Er2Si2O7 (erbium pyrosilicate) (C2/m) was studied in r2SCAN, where its electron Fröhlich coupling constant equals 2.15, its e⁻ polaron binding energy equals 156 meV, its conduction-band polaron mass equals 0.77 mₑ and its mean LO phonon frequency ωLO equals 71 meV.